crystal; space group; system; method; remark; net spin magnetic moment per cell [μ_B]; highest spin moment of any atom [μ_B]
YC3O6H3; No. 160; N on the O site (2-fold site), 1 of 12 replaced; r²SCAN; -; 1; 0.434
KVS2O8; No. 12; neutral O vacancy (site 3 of 3), 36-atom simulation cell; r2SCAN+D3(BJ); -; 6; 1.645
vanadium aluminum chloride (VAl2Cl8); No. 15; neutral Al vacancy, 44-atom simulation cell; r2SCAN+rVV10; -; 9; 2.521
GeSi4; No. 119; neutral Si vacancy (site 2 of 5), 50-atom simulation cell; GGA-PBEsol; doubtful; 0.226; 0.013